- La2TaNbN4O2 (Pm): HSE06 (remark: doubtful) orientationally averaged effective hole mass (harmonic average) 1.365 m_e
- Mg2Ni3Si Laves phase, -3% uniaxial strain along [0001], other dimensions held: PBEsol+DMFT highest long-lived on-site d-electron moment in the paramagnetic (PM) phase 0.041 μ_B, largest instantaneous d-shell magnetic moment 0.916 μ_B, m*/m_band 1.190
- Ag2CrS2F (P-3m1), spins up-up-down-down: M06-SX largest single-site spin moment (m_max) 3.124 μ_B, energy relative to the ferromagnetically initialized state 46.11 meV per Cr atom
- Y4AuAsSe2 (P-1): BEEF-vdW electronic DOS in a window of about ±0.4 eV centered on the Fermi energy 0.545 states/eV per atom
- Mo4IrRhAl6 (P-3m1): PBEsol formation energy from the elements -0.39 eV per atom
- Ca2ScNbO6 (Fm-3m), on the lattice of Sr2ScNbO6: LAK theoretical min. direct gap 3.233 eV
- C24H20Si (P-421c), +0.5% biaxial strain in the (110) plane: rVV10 (remark: doubtful: the cell isn't fully relaxed) effective mass of electrons 1.75 m_e
- Zr5Ni3 (P4/mmm): PBEsol formation energy from the elements -0.30 eV per atom
- VMo3 (Fm-3m): r2SCAN (remark: doubtful: two programs disagree under PBEsol) refractive index at 589 nm 3.790, extinction coefficient k at 589 nm 3.808, extinction coefficient k at 193 nm 3.169
- Mn2In (Cmcm): HSE06 (remark: not the ground state; doubtful: it relaxed to a cell whose proportions differ from the given one's by over 8%) magnetization M 2.79 μ_B/atom
- BaMgAg2Al (I-4m2), -0.5% uniaxial strain along [110]: PBEsol theoretical energy gap 0.00 eV
- C2H6Ca (P21/c): HSE06+D3(BJ) (remark: doubtful) orientationally averaged effective hole mass (harmonic average) 1.567 m_e